Relaxed structures from a DFT study of interstitial Mg at the threading screw (c-type) dislocation in AlN (P63mc)

They can include metastable forms and reference structures, such as a clean host or a free molecule. Learned potentials proposed many of the starting structures, and made any amorphous part.

The defect in the dipole's cell (Al336MgN336, charge -2), relaxed in r2SCAN:
673
Lattice="17.0646 -18.8737 2.4891 20.2065 18.8737 -2.4891 0 0 9.9566" pbc="T T T"
N 26.647 11.678 -1.413
N 15.867 14.328 -1.365
N 17.386 11.672 -1.338
N 20.461 11.7 -1.209
N 23.554 11.701 -1.234
N 18.924 14.411 -1.132
N 22.019 14.407 -1.067
Al 14.23 9.9 -1.008
Al 26.67 9.872 -0.865
Al 15.791 7.232 -0.801
Al 17.348 9.894 -0.757
Al 15.805 12.556 -0.841
N 20.477 17.115 -0.845
Al 25.09 7.208 -0.718
Al 23.552 9.898 -0.678
Al 25.122 12.576 -0.675
Al 18.885 7.201 -0.621
Al 21.986 7.206 -0.59
Al 20.445 9.901 -0.644
Al 18.898 12.6 -0.637
Al 22.007 12.593 -0.58
Al 17.342 15.301 -0.575
Al 17.326 4.513 -0.52
Al 23.521 4.519 -0.458
Al 20.421 4.511 -0.418
Al 20.458 15.289 -0.424
Al 18.867 1.817 -0.181
Al 24.993 1.828 -0.194
Al 21.942 1.819 -0.149
N 4.933 4.516 -0.115
Al 17.301 -0.878 0.135
Al 20.413 -0.878 0.139
Al 1.835 0.887 0.054
Al 4.918 0.883 0.077
Al 32.886 0.9 0.067
Al 36.019 0.882 0.062
N 32.843 4.501 0.131
N 7.989 4.624 0.103
Al 14.11 -0.923 0.227
Al 23.51 -0.873 0.201
N 9.338 2.084 0.184
Al 7.951 0.926 0.253
N 28.016 -2.007 0.353
Al 26.558 -0.902 0.424
N 9.598 7.215 0.42
Al 15.766 -3.581 0.52
Al 6.465 3.6 0.479
N 11.071 -4.512 0.61
Al 25.083 -3.58 0.607
N 11.156 4.515 0.606
N 11.153 9.894 0.568
N 29.793 -4.504 0.69
Al 11.059 1.497 0.69
N 29.689 4.426 0.655
Al 12.666 -3.538 0.841
Al 31.33 3.439 0.775
Al 7.982 6.357 0.82
N 12.705 7.21 0.781
Al 26.614 -6.316 0.936
Al 29.771 -1.301 0.889
Al 9.45 3.779 0.894
N 28.183 7.17 0.886
N 14.258 9.896 0.892
Al 28.116 -3.704 1.029
N 31.553 -1.938 1.047
N 26.635 9.869 1.036
N 7.986 -4.494 1.059
N 12.861 1.969 1.059
N 14.268 4.559 1.124
N 15.807 7.213 1.099
N 17.361 9.897 1.141
N 15.823 12.581 1.053
Al 11.132 -6.299 1.185
N 9.571 -1.745 1.226
N 26.562 4.516 1.184
Al 11.115 6.315 1.187
N 25.057 7.204 1.178
N 23.534 9.904 1.222
N 25.099 12.593 1.228
Al 9.572 -9.008 1.319
Al 29.747 -6.284 1.29
N 4.912 -4.478 1.341
Al 29.779 6.219 1.25
N 18.886 7.188 1.279
N 21.972 7.198 1.311
Al 12.671 9.009 1.337
N 20.444 9.903 1.257
N 18.91 12.613 1.263
N 22.003 12.608 1.32
N 17.369 15.326 1.322
N 17.323 4.479 1.379
N 23.494 4.497 1.443
Al 9.57 -3.627 1.515
N 6.446 -1.778 1.524
N 34.442 -1.729 1.529
N 20.409 4.484 1.482
Al 28.224 8.956 1.47
Al 14.23 11.696 1.476
N 20.467 15.311 1.475
Al 8.02 -6.311 1.555
Al 31.348 -3.654 1.589
N 3.371 -1.769 1.648
N 15.745 1.751 1.617
N 27.906 1.798 1.599
Al 12.693 3.687 1.582
Al 14.228 6.352 1.6
Al 15.784 9.014 1.636
N 18.842 1.775 1.719
N 24.937 1.796 1.702
Al 28.125 3.63 1.693
Al 26.637 6.311 1.671
Al 25.096 8.99 1.736
Al 26.656 11.641 1.67
Al 17.345 11.692 1.743
Al 15.793 14.381 1.704
N 21.919 1.782 1.753
Al 17.322 6.304 1.842
Al 18.888 8.996 1.815
Al 23.554 11.689 1.845
Al 6.476 -3.614 1.913
Al 15.756 3.611 1.948
Al 20.428 6.302 1.948
Al 23.532 6.308 1.903
Al 21.991 9.001 1.853
Al 20.445 11.699 1.868
Al 18.888 14.402 1.943
N 17.287 -0.928 2.03
N 20.404 -0.919 2.041
N 1.835 0.93 1.953
N 4.925 0.931 1.981
N 36.003 0.943 1.953
N 32.815 1.034 1.997
Al 25.061 3.622 2.045
Al 22.005 14.386 2.011
Al 3.365 -3.599 2.061
N 14.083 -0.977 2.148
N 23.508 -0.92 2.109
Al 32.82 -0.878 2.125
N 7.956 0.937 2.116
Al 18.861 3.608 2.12
Al 7.897 -0.891 2.224
Al 10.685 -0.733 2.207
Al 29.313 0.628 2.186
Al 14.115 0.949 2.22
Al 21.963 3.611 2.151
Al 20.453 17.079 2.234
N 18.897 -14.362 2.304
N 18.865 -3.607 2.299
N 21.978 -3.606 2.336
Al 1.813 -0.904 2.342
Al 4.907 -0.911 2.323
N 26.584 -0.926 2.298
Al 35.97 -0.896 2.309
N 15.779 -14.356 2.366
N 15.747 -3.618 2.416
Al 17.291 0.913 2.379
Al 20.392 0.916 2.432
Al 26.433 0.915 2.409
N 10.97 0.985 2.443
N 6.485 3.623 2.385
N 17.331 -11.677 2.497
N 20.44 -11.668 2.483
N 18.881 -8.981 2.529
N 17.319 -6.296 2.512
N 20.429 -6.287 2.472
N 25.09 -3.614 2.511
Al 23.461 0.921 2.463
N 23.53 -11.637 2.616
N 15.772 -8.999 2.631
N 21.985 -8.968 2.574
N 23.542 -6.293 2.582
N 14.21 -11.676 2.664
N 14.208 -6.344 2.702
N 12.638 -3.688 2.746
Al 18.858 -1.778 2.711
Al 3.375 1.787 2.652
Al 34.43 1.795 2.666
N 31.295 3.684 2.698
N 8.028 6.33 2.72
Al 17.339 -15.287 2.828
Al 20.438 -15.29 2.836
N 25.1 -8.987 2.763
N 26.643 -6.324 2.834
Al 15.733 -1.769 2.759
Al 21.967 -1.775 2.752
N 29.76 -1.161 2.842
Al 6.448 1.787 2.77
N 9.556 3.696 2.752
N 12.641 -9.002 2.88
N 28.178 -3.709 2.901
Al 25.069 -1.773 2.908
Al 14.236 -15.293 2.95
Al 18.888 -12.59 3.018
N 11.071 -11.699 2.971
Al 17.326 -4.478 2.996
Al 20.426 -4.471 2.958
Al 9.497 1.85 3.048
Al 4.919 4.491 2.961
Al 15.785 -12.593 3.103
Al 21.979 -12.58 3.081
Al 17.34 -9.895 3.142
Al 20.433 -9.879 3.118
Al 18.884 -7.179 3.092
Al 21.978 -7.167 3.132
N 11.086 -6.313 3.086
Al 23.528 -4.472 3.064
N 11.156 6.282 3.087
Al 23.517 -9.861 3.244
N 9.534 -9.003 3.217
Al 15.792 -7.208 3.204
N 29.78 -6.296 3.188
Al 14.242 -4.546 3.194
Al 31.334 1.934 3.242
Al 7.982 4.528 3.235
Al 32.895 4.521 3.166
N 29.735 6.294 3.154
N 12.705 8.977 3.238
Al 12.672 -12.607 3.332
Al 14.232 -9.899 3.314
Al 25.07 -7.188 3.319
Al 12.728 -1.967 3.339
Al 28.186 -1.874 3.305
Al 26.599 -4.518 3.355
N 9.431 -3.732 3.385
N 28.191 8.979 3.371
N 14.266 11.672 3.375
Al 26.633 -9.866 3.499
Al 12.679 -7.218 3.481
N 7.962 -6.338 3.455
N 31.349 -3.604 3.472
N 12.662 3.522 3.48
N 28.055 3.766 3.546
N 14.242 6.275 3.494
Al 9.566 7.203 3.492
N 15.806 8.978 3.534
Al 11.12 -9.924 3.612
Al 28.187 -7.177 3.615
N 26.588 6.346 3.569
N 25.073 9.004 3.635
Al 11.123 9.899 3.649
N 17.381 11.668 3.638
N 26.639 11.664 3.571
N 15.872 14.338 3.588
Al 11.104 -4.528 3.675
Al 11.071 4.504 3.704
Al 29.745 4.5 3.73
N 17.338 6.272 3.74
N 18.905 8.977 3.714
N 23.551 11.704 3.745
Al 9.568 -7.227 3.84
Al 29.734 -4.495 3.777
N 6.44 -3.579 3.824
N 10.97 -1.379 3.811
N 29.617 1.358 3.828
N 15.772 3.565 3.839
N 20.431 6.28 3.847
N 23.515 6.293 3.803
N 21.99 8.993 3.753
N 20.461 11.696 3.769
N 18.927 14.402 3.845
N 25.042 3.599 3.946
Al 12.659 7.201 3.872
N 22.022 14.408 3.912
N 3.354 -3.571 3.961
N 32.857 -0.793 4.019
N 18.866 3.578 4.018
N 21.958 3.584 4.05
Al 28.217 7.183 3.957
Al 14.225 9.893 3.972
Al 31.185 -1.777 4.145
N 7.92 -0.871 4.072
N 14.107 0.865 4.135
Al 26.664 9.867 4.117
Al 15.802 12.565 4.126
N 20.49 17.109 4.133
Al 7.973 -4.605 4.173
Al 9.295 -2.065 4.209
N 1.819 -0.873 4.241
N 4.901 -0.876 4.223
N 35.986 -0.862 4.203
Al 14.187 4.493 4.178
Al 15.769 7.199 4.177
Al 17.34 9.885 4.219
N 17.289 0.879 4.271
N 20.399 0.886 4.33
N 26.505 0.881 4.262
Al 12.438 1.767 4.294
Al 27.962 2.017 4.291
Al 26.591 4.599 4.295
Al 25.079 7.224 4.263
Al 20.441 9.897 4.334
Al 23.547 9.903 4.301
Al 18.897 12.593 4.339
Al 25.122 12.579 4.304
Al 4.907 -4.506 4.42
N 23.485 0.89 4.361
Al 18.876 7.195 4.356
Al 21.981 7.205 4.39
Al 22.006 12.593 4.398
Al 17.347 15.288 4.404
N 34.545 1.873 4.545
Al 17.299 4.501 4.455
Al 23.52 4.514 4.52
N 18.883 -1.806 4.61
Al 34.363 -1.774 4.596
N 3.419 1.818 4.55
Al 15.69 1.807 4.634
Al 20.415 4.507 4.559
Al 20.461 15.285 4.553
N 20.447 -15.255 4.736
N 17.34 -15.245 4.727
Al 3.359 -1.806 4.733
Al 6.444 -1.812 4.66
N 15.798 -1.824 4.655
N 21.991 -1.803 4.653
N 6.545 1.812 4.671
N 14.226 -15.221 4.842
N 25.115 -1.801 4.81
Al 18.842 1.814 4.79
Al 21.951 1.821 4.837
Al 25.048 1.828 4.812
N 18.893 -12.567 4.918
N 17.331 -4.503 4.895
N 20.44 -4.49 4.859
N 9.726 1.857 4.906
N 4.961 4.508 4.864
N 15.78 -12.558 5.001
N 21.997 -12.564 4.982
N 17.34 -9.886 5.041
N 20.444 -9.874 5.019
N 18.889 -7.186 4.992
N 21.997 -7.178 5.033
N 23.558 -4.491 4.967
Al 1.854 0.89 5.029
Al 36.045 0.902 5.019
Al 17.343 -17.08 5.125
N 23.546 -9.869 5.143
N 15.794 -7.224 5.102
N 14.268 -4.618 5.09
Al 17.339 -0.879 5.103
Al 20.434 -0.876 5.119
Al 4.959 0.881 5.066
Al 33.038 0.956 5.108
N 31.67 2.157 5.064
N 8.071 4.52 5.125
N 32.953 4.666 5.06
N 12.66 -12.531 5.219
N 14.218 -9.873 5.211
N 25.104 -7.199 5.217
N 26.657 -4.528 5.247
N 12.912 -2.081 5.174
N 28.232 -1.857 5.176
Al 23.544 -0.868 5.191
Al 8.15 0.921 5.18
Al 14.299 -0.926 5.253
Al 18.89 -14.388 5.383
N 26.665 -9.884 5.398
N 12.653 -7.212 5.383
Al 18.888 -3.573 5.379
Al 21.992 -3.567 5.415
Al 26.692 -0.868 5.361
N 9.613 7.204 5.389
Al 15.788 -14.387 5.45
N 11.094 -9.895 5.513
N 28.226 -7.202 5.515
Al 15.79 -3.596 5.481
Al 6.491 3.583 5.474
N 11.156 9.891 5.548
Al 17.343 -11.691 5.576
Al 20.436 -11.68 5.562
Al 18.89 -8.979 5.607
Al 17.343 -6.284 5.586
Al 20.438 -6.268 5.551
N 11.092 -4.513 5.575
Al 25.098 -3.56 5.599
Al 29.967 1.502 5.638
N 11.18 4.508 5.598
N 29.732 4.524 5.616
Al 14.238 -11.681 5.733
Al 23.519 -11.662 5.704
Al 15.8 -9.004 5.71
Al 21.983 -8.965 5.655
N 9.541 -7.211 5.74
Al 23.54 -6.265 5.663
N 29.791 -4.516 5.671
Al 11.184 -1.508 5.667
Al 25.082 -8.977 5.843
Al 14.269 -6.356 5.794
Al 9.587 3.53 5.816
Al 31.464 3.833 5.807
Al 8.024 6.301 5.791
N 12.702 7.197 5.767
Al 26.636 -6.287 5.912
Al 12.799 -3.781 5.876
Al 28.182 -3.562 5.947
N 28.18 7.202 5.861
N 14.258 9.885 5.87
Al 12.679 -9.008 5.957
N 9.38 -1.971 6.022
N 31.459 -1.869 6.049
N 26.643 9.897 6.017
N 15.846 12.544 6.025
Al 11.124 -11.7 6.052
Al 11.131 -6.316 6.149
N 7.973 -4.56 6.078
N 28.133 1.899 6.145
N 14.257 4.49 6.06
N 15.801 7.192 6.072
N 17.365 9.878 6.116
N 12.673 1.737 6.231
N 26.583 4.547 6.183
Al 11.114 6.293 6.177
Al 29.773 6.28 6.247
N 25.064 7.215 6.161
N 20.449 9.898 6.235
N 23.539 9.909 6.201
N 18.921 12.601 6.241
N 25.11 12.606 6.204
Al 9.575 -9.01 6.293
Al 29.741 -6.279 6.275
N 4.912 -4.472 6.319
N 18.89 7.183 6.256
N 21.979 7.194 6.29
Al 12.673 8.999 6.316
N 22.011 12.608 6.298
N 17.394 15.302 6.314
N 17.327 4.482 6.357
N 23.517 4.484 6.42
Al 14.239 11.685 6.448
Al 9.548 -3.692 6.544
Al 31.349 -3.628 6.5
N 34.456 -1.764 6.491
N 15.801 1.779 6.538
Al 12.674 3.622 6.514
N 20.423 4.481 6.46
Al 28.225 8.981 6.451
N 20.483 15.306 6.453
Al 8.015 -6.352 6.557
N 3.388 -1.766 6.634
N 6.493 -1.75 6.556
Mg 29.768 -1.021 6.594
Al 28.158 3.631 6.638
Al 14.223 6.307 6.552
Al 15.783 8.998 6.609
Al 26.678 11.678 6.648
N 18.875 1.778 6.69
N 21.978 1.781 6.734
N 25.117 1.767 6.706
Al 26.646 6.331 6.667
Al 25.103 9.004 6.717
Al 17.361 11.668 6.72
Al 15.842 14.313 6.694
Al 17.325 6.303 6.819
Al 18.894 8.989 6.793
Al 21.998 8.999 6.831
Al 20.455 11.693 6.847
Al 23.565 11.695 6.823
Al 6.483 -3.609 6.893
N 1.881 0.929 6.928
N 33.192 0.943 6.943
N 36.104 0.943 6.917
Al 15.765 3.615 6.925
Al 20.434 6.3 6.926
Al 23.542 6.304 6.879
Al 18.912 14.388 6.923
N 17.392 -17.041 7.018
Al 3.37 -3.597 7.043
N 17.336 -0.926 7.009
N 20.44 -0.916 7.019
N 4.977 0.932 6.96
Al 25.095 3.613 7.026
Al 22.022 14.386 6.989
N 14.292 -0.941 7.119
N 23.565 -0.917 7.087
Al 32.854 -0.88 7.072
N 8.174 0.977 7.1
Al 18.872 3.609 7.094
Al 21.981 3.61 7.132
Al 8.121 -0.949 7.17
Al 11.575 0.704 7.207
N 30.427 0.763 7.166
Al 14.356 0.886 7.232
Al 20.479 17.076 7.208
N 18.913 -14.361 7.283
N 15.805 -14.343 7.349
N 18.884 -3.605 7.279
N 21.998 -3.6 7.315
Al 1.828 -0.904 7.319
Al 4.945 -0.909 7.307
N 26.77 -0.927 7.289
Al 35.98 -0.896 7.267
N 15.772 -3.619 7.388
N 11.266 -1.013 7.436
Al 17.339 0.916 7.352
Al 20.432 0.919 7.406
Al 23.557 0.926 7.429
Al 26.792 0.973 7.404
N 6.51 3.621 7.37
N 17.346 -11.669 7.475
N 20.454 -11.671 7.462
N 18.891 -8.98 7.507
N 17.331 -6.295 7.487
N 20.44 -6.287 7.451
N 25.121 -3.594 7.494
N 23.558 -11.667 7.6
N 14.242 -11.624 7.634
N 15.786 -8.982 7.61
N 21.998 -8.974 7.555
N 23.555 -6.285 7.562
Al 3.412 1.787 7.627
N 25.108 -8.988 7.74
N 14.226 -6.327 7.695
N 12.695 -3.703 7.736
Al 18.891 -1.775 7.693
Al 22.003 -1.768 7.729
Al 6.526 1.77 7.705
Al 34.596 1.797 7.69
Al 31.711 1.894 7.691
N 9.615 3.683 7.721
N 31.368 3.75 7.652
N 8.042 6.342 7.682
Al 17.355 -15.284 7.808
Al 20.456 -15.29 7.814
N 26.662 -6.317 7.805
Al 15.807 -1.785 7.781
Al 14.253 -15.265 7.918
N 12.648 -8.983 7.858
Al 20.442 -4.469 7.936
N 28.237 -3.652 7.855
Al 25.146 -1.736 7.862
Al 4.934 4.486 7.943
Al 18.897 -12.589 7.996
N 11.087 -11.663 7.961
Al 17.342 -4.48 7.971
Al 23.55 -4.459 8.044
Al 12.755 -1.86 8.044
Al 15.797 -12.577 8.074
Al 21.993 -12.588 8.063
Al 17.348 -9.889 8.121
Al 20.441 -9.881 8.097
Al 18.893 -7.178 8.07
Al 21.989 -7.168 8.11
N 11.09 -6.285 8.051
N 11.16 6.307 8.078
N 29.725 6.255 8.148
Al 23.533 -9.876 8.221
N 9.537 -8.976 8.195
Al 15.806 -7.197 8.191
N 29.783 -6.299 8.176
Al 14.272 -4.528 8.222
Al 8.012 4.544 8.164
Al 32.927 4.532 8.199
N 12.709 8.991 8.215
Al 12.724 -12.512 8.326
Al 14.248 -9.867 8.294
Al 25.083 -7.184 8.292
Al 26.638 -4.505 8.3
Al 9.528 1.962 8.309
N 14.271 11.676 8.348
N 31.439 -3.713 8.398
N 9.583 -3.531 8.441
N 12.814 3.726 8.383
N 28.192 8.97 8.352
Al 26.637 -9.877 8.475
Al 12.684 -7.2 8.455
N 8.001 -6.277 8.452
Al 28.191 -1.913 8.489
N 28.071 3.582 8.53
N 14.282 6.332 8.453
Al 9.567 7.21 8.475
N 15.817 8.998 8.509
Al 11.123 -9.894 8.595
Al 28.192 -7.18 8.597
N 26.603 6.309 8.559
N 25.081 8.998 8.613
Al 11.123 9.9 8.627
Al 11.174 -4.509 8.674
Al 29.78 -4.49 8.742
N 29.912 -1.277 8.741
Al 29.752 4.422 8.713
Al 11.143 4.524 8.665
N 17.348 6.283 8.721
N 18.909 8.981 8.693
N 21.993 8.994 8.731
Al 9.585 -7.202 8.831
N 6.471 -3.564 8.784
N 11.282 1.362 8.799
N 15.801 3.578 8.835
N 20.436 6.283 8.825
N 23.518 6.293 8.777
Al 12.676 7.218 8.838
N 3.373 -3.571 8.942
N 25.027 3.59 8.919
Al 28.22 7.166 8.945
N 32.968 -0.851 8.965
Al 29.979 0.619 8.978
N 18.88 3.58 8.993
N 21.958 3.586 9.03
Al 8.053 -4.495 9.133
N 8.135 -0.866 9.083
N 14.33 0.865 9.077
Al 31.53 -1.994 9.156
Al 9.801 -1.769 9.237
N 1.843 -0.874 9.218
N 4.956 -0.875 9.2
N 36.022 -0.864 9.17
Al 12.952 2.06 9.205
Al 26.626 4.523 9.25
Al 14.268 4.602 9.178
N 26.447 0.837 9.318
N 17.34 0.879 9.25
N 20.402 0.882 9.302
N 23.453 0.877 9.317
Al 4.938 -4.493 9.395
N 3.388 1.819 9.525
Al 6.55 -1.805 9.577
N 18.853 -1.806 9.593
N 21.964 -1.808 9.628
Al 34.437 -1.785 9.578
N 6.461 1.828 9.599
Al 28.013 1.765 9.649
N 31.415 1.841 9.563
N 34.485 1.828 9.586
N 20.465 -15.254 9.714
N 17.361 -15.244 9.71
Al 3.394 -1.804 9.703
N 15.72 -1.809 9.682
Al 15.796 1.813 9.678
N 14.253 -15.226 9.827
N 20.426 -4.491 9.836
N 25.056 -1.829 9.757
N 18.897 -12.562 9.896
N 17.306 -4.495 9.873
N 23.541 -4.501 9.943
N 12.543 -1.862 9.901
N 22.002 -12.568 9.962
N 15.786 -12.548 9.975
N 17.334 -9.874 10.021
N 20.441 -9.873 9.997
N 18.878 -7.182 9.971
N 21.989 -7.18 10.01
Al 17.4 -17.081 10.108
N 23.542 -9.872 10.118
N 15.769 -7.192 10.088
N 14.189 -4.519 10.112
N 12.681 -12.524 10.225
N 14.217 -9.863 10.194
N 25.091 -7.213 10.19
N 26.626 -4.58 10.196
Al 15.807 -14.373 10.422
Al 18.905 -14.383 10.362
N 26.665 -9.881 10.376
N 12.638 -7.203 10.353
Al 18.872 -3.573 10.356
Al 21.98 -3.571 10.391
Al 20.44 -11.679 10.54
N 11.088 -9.898 10.494
N 28.222 -7.2 10.498
Al 20.431 -6.268 10.528
Al 17.346 -11.683 10.553
Al 18.887 -8.976 10.585
Al 21.98 -8.967 10.631
Al 17.332 -6.275 10.569
Al 23.532 -6.272 10.637
Al 14.252 -11.668 10.725
Al 23.525 -11.663 10.673
Al 15.792 -8.984 10.691
N 9.543 -7.204 10.728
Al 25.076 -8.984 10.819
Al 14.227 -6.302 10.767
Al 12.674 -9.001 10.936
Al 11.116 -11.711 11.031
N 17.364 -17.049 12.007
